DFT results

Crystal; Space group; System; lab value; Method; Remark; Result
lithium yttrium osmium oxide LiY2OsO6; P21/c; -; -; SevenNet-0 (machine-learned potential); -; "Hill shear modulus 42.41 GPa; modulus of elasticity (Hill average) 112.0 GPa; VRH Poisson's ratio 0.321; v_L (polycrystal) 4.915 km/s; transverse elastic wave velocity in the polycrystal 2.524 km/s; Θ_D (elastic) 370.2 K"
Na2Pt4SeS5; Cm; -; -; PET-OMat-S (machine-learned potential); -; "Hill shear modulus 15.37 GPa; modulus of elasticity (Hill average) 40.14 GPa; VRH Poisson's ratio 0.306; v_L (polycrystal) 2.834 km/s; transverse elastic wave velocity in the polycrystal 1.499 km/s; Θ_D (elastic) 179.2 K"
BaAg2ZnSb; Imm2; -; -; PET-MAD-S 1.6 (machine-learned potential); -; "Hill shear modulus 18.04 GPa; modulus of elasticity (Hill average) 48.32 GPa; VRH Poisson's ratio 0.340; v_L (polycrystal) 3.216 km/s; transverse elastic wave velocity in the polycrystal 1.585 km/s; Θ_D (elastic) 181.2 K"
Ni-Ag-Au-Zn compound Ni6AgAuZn4; I4/mmm; -; -; PET-OMat-S (machine-learned potential); -; "Hill shear modulus 39.96 GPa; modulus of elasticity (Hill average) 110.0 GPa; C11 244.3 GPa; C12 53.14 GPa; C13 144.2 GPa; C33 157.7 GPa"
Zr-Pt-Al compound ZrPt6Al; P4/mmm; -; -; EAM (force field); -; "Hill shear modulus 29.23 GPa; modulus of elasticity (Hill average) 83.34 GPa; C11 209.7 GPa; C12 176.6 GPa; C13 171.3 GPa; C33 219.8 GPa"
CoTeCl; C2/m; -; -; rVV10; -; "Hill shear modulus 19.78 GPa; modulus of elasticity (Hill average) 50.57 GPa; VRH Poisson's ratio 0.278"
WPd4; I4/m; -; -; SevenNet-l3i5 (machine-learned potential); -; "Hill shear modulus 54.92 GPa; modulus of elasticity (Hill average) 151.0 GPa; C11 273.5 GPa; C12 160.6 GPa; C13 176.0 GPa; C33 235.2 GPa"
Co-Ni-Cu compound Co2NiCu4; P1; -; -; EAM (force field); -; "Hill shear modulus 63.67 GPa; modulus of elasticity (Hill average) 164.4 GPa; VRH Poisson's ratio 0.291; v_L (polycrystal) 4.924 km/s; transverse elastic wave velocity in the polycrystal 2.674 km/s; Θ_D (elastic) 393.8 K"
Mn2FeSn; P4/mmm; -; -; MACE-MPA-0 (machine-learned potential); -; "Hill shear modulus 56.33 GPa; modulus of elasticity (Hill average) 143.3 GPa; C11 145.0 GPa; C12 81.95 GPa; C13 85.40 GPa; C33 146.7 GPa"
Sc4PbAsTe2; P2/m; -; -; PET-OMat-S (machine-learned potential); -; "Hill shear modulus 33.98 GPa; modulus of elasticity (Hill average) 86.56 GPa; VRH Poisson's ratio 0.274; v_L (polycrystal) 4.258 km/s; transverse elastic wave velocity in the polycrystal 2.376 km/s; Θ_D (elastic) 270.3 K"
VCu3; Pm-3m; -; -; DFT-LDA; doubtful; "Hill shear modulus 53.00 GPa; modulus of elasticity (Hill average) 144.1 GPa; VRH Poisson's ratio 0.359; v_L (polycrystal) 5.356 km/s; transverse elastic wave velocity in the polycrystal 2.509 km/s; Θ_D (elastic) 368.2 K"
Nb-Mo-Ru compound Nb2MoRu; P4/mmm; -; -; PET-OMat-S (machine-learned potential); -; "Hill shear modulus 83.72 GPa; modulus of elasticity (Hill average) 222.9 GPa; C11 363.7 GPa; C12 162.4 GPa; C13 133.8 GPa; C33 389.9 GPa"
CaTiSeO6; P-31m; -; -; SevenNet-0 (machine-learned potential); -; "Hill shear modulus 29.43 GPa; modulus of elasticity (Hill average) 78.77 GPa; frequency of the highest optical mode at Γ in the computed cell 713.9 cm^-1; energy relative to the P312 ordering 176.2 meV per atom; VRH Poisson's ratio 0.338; v_L (polycrystal) 5.674 km/s"
magnesium platinum gallium germanide Mg4Pt2GaGe; P-6m2; -; -; MACE-MPA-0 (machine-learned potential); -; "Hill shear modulus 45.13 GPa; modulus of elasticity (Hill average) 115.6 GPa; C11 158.2 GPa; C12 86.19 GPa; C13 33.02 GPa; C33 173.2 GPa"
Pd-Fe-Pt compound PdFe8Pt3; P2/m; -; -; PET-OMat-S (machine-learned potential); -; "Hill shear modulus 47.79 GPa; modulus of elasticity (Hill average) 128.7 GPa; VRH Poisson's ratio 0.346; v_L (polycrystal) 4.147 km/s; transverse elastic wave velocity in the polycrystal 2.011 km/s; Θ_D (elastic) 283.8 K"
Ag2ZnSiTe4; I-4; -; -; PET-OMat-S+D3(BJ) (machine-learned potential); -; "Hill shear modulus 14.21 GPa; modulus of elasticity (Hill average) 38.77 GPa; C11 61.99 GPa; C12 42.20 GPa; C13 42.01 GPa; C33 53.35 GPa"
magnesium indium tin nitride MgIn2SnN4; I-42m; -; -; PET-OMat-S (machine-learned potential); -; "Hill shear modulus 59.48 GPa; modulus of elasticity (Hill average) 152.8 GPa; C11 164.7 GPa; C12 93.62 GPa; C13 95.99 GPa; C33 164.6 GPa"
Co-Pt-Pd-Ni compound Co4PtPdNi2; Cmmm; pressurized to 10 GPa; -; EAM (force field); -; "Hill shear modulus 65.33 GPa; modulus of elasticity (Hill average) 178.9 GPa; VRH Poisson's ratio 0.369; v_L (polycrystal) 5.140 km/s; transverse elastic wave velocity in the polycrystal 2.341 km/s; Θ_D (elastic) 349.1 K"
Zn-Pt-Ga compound Zn3Pt2Ga4; C2/m; -; -; PET-OMat-S (machine-learned potential); -; "Hill shear modulus 16.64 GPa; modulus of elasticity (Hill average) 47.02 GPa; VRH Poisson's ratio 0.412; v_L (polycrystal) 3.404 km/s; transverse elastic wave velocity in the polycrystal 1.315 km/s; Θ_D (elastic) 174.1 K"
VNb6Au; Amm2; -; -; PET-MAD-S 1.6 (machine-learned potential); -; "Hill shear modulus 42.06 GPa; modulus of elasticity (Hill average) 115.0 GPa; VRH Poisson's ratio 0.368; v_L (polycrystal) 4.580 km/s; transverse elastic wave velocity in the polycrystal 2.095 km/s; Θ_D (elastic) 271.1 K"
W-Mo-Ni compound W3Mo3Ni2; P4mm; -; -; MACE-MPA-0 (machine-learned potential); -; "Hill shear modulus 67.18 GPa; modulus of elasticity (Hill average) 186.6 GPa; C11 333.9 GPa; C12 248.4 GPa; C13 252.5 GPa; C33 336.0 GPa"
yttrium niobium oxide Y3NbO7; Pnma; -; Y3NbO7 (Fm-3m): Young's modulus 236 GPa; MACE-MPA-0+D3(BJ) (machine-learned potential); -; "Hill shear modulus 69.59 GPa; modulus of elasticity (Hill average) 177.8 GPa; VRH Poisson's ratio 0.277; v_L (polycrystal) 6.526 km/s; transverse elastic wave velocity in the polycrystal 3.622 km/s; Θ_D (elastic) 505.4 K"
Cs6O2ClBr; Cmmm; on the lattice of Rb6O2ClBr; -; r²SCAN; -; "Hill shear modulus 7.44 GPa; modulus of elasticity (Hill average) 20.85 GPa; VRH Poisson's ratio 0.402; v_L (polycrystal) 3.040 km/s; transverse elastic wave velocity in the polycrystal 1.232 km/s"
Be3Hg5S7Se; P3m1; -; -; PET-OMat-S (machine-learned potential); -; "Hill shear modulus 16.92 GPa; modulus of elasticity (Hill average) 46.06 GPa; C11 64.31 GPa; C12 42.42 GPa; C13 43.36 GPa; C33 135.7 GPa"
tin cadmium selenide SnCd3Se4; P2/c; -; -; PET-OMat-S (machine-learned potential); -; "Hill shear modulus 24.57 GPa; modulus of elasticity (Hill average) 64.12 GPa; frequency of the highest optical mode at Γ in the computed cell 140.2 cm^-1; energy relative to the I4/mmm ordering -2.763 meV per atom; VRH Poisson's ratio 0.305; v_L (polycrystal) 3.677 km/s"
PtTeSe4; C2/m; -; -; rVV10; -; "Hill shear modulus 13.90 GPa; modulus of elasticity (Hill average) 37.10 GPa; VRH Poisson's ratio 0.335"
antifluorite K2O; -; -; -; r²SCAN; -; "Hill shear modulus 14.81 GPa; modulus of elasticity (Hill average) 38.57 GPa; C11 67.41 GPa; C12 14.99 GPa; C44 9.91 GPa"
Pd-Ni-Ag compound Pd6NiAg; P4/mmm; -; -; MACE-MPA-0 (machine-learned potential); -; "Hill shear modulus 46.65 GPa; modulus of elasticity (Hill average) 125.9 GPa; C11 170.0 GPa; C12 125.3 GPa; C13 123.6 GPa; C33 173.2 GPa"
magnesium mercury manganese telluride MgHgMn2Te4; R3m; -; -; r²SCAN; not the ground state; "Hill shear modulus 13.11 GPa; modulus of elasticity (Hill average) 35.50 GPa; C11 62.54 GPa; C12 32.62 GPa; C13 27.75 GPa; C33 62.84 GPa"
A15 Mo3Sn; Pm-3n; -; -; MACE-MPA-0 (machine-learned potential); -; "Hill shear modulus 108.2 GPa; modulus of elasticity (Hill average) 286.2 GPa; C11 457.1 GPa; C12 174.5 GPa; C44 90.42 GPa; VRH Poisson's ratio 0.323"
RhPdIn2; P4/mmm; P4/mmm order with 67% unlike pairs; -; MACE-MPA-0 (machine-learned potential); doubtful: it relaxed to a cell whose proportions differ from the given one's by over 8%; "Hill shear modulus 26.86 GPa; modulus of elasticity (Hill average) 75.04 GPa; frequency of the highest optical mode at Γ in the computed cell 173.1 cm^-1; energy relative to the Fm-3m ordering -7.741 meV per atom; VRH Poisson's ratio 0.397"
IrTeBr; P3m1; -; -; DFT-LDA; -; "Hill shear modulus 20.50 GPa; modulus of elasticity (Hill average) 52.07 GPa; C11 126.5 GPa; C12 44.17 GPa; C13 24.08 GPa"